Computed values

r2SCAN+rVV10 run on InHgO (space group #67) finished: density of electronic states g(E) within roughly 0.2 eV on either side of the Fermi level = 0.321 states/eV per atom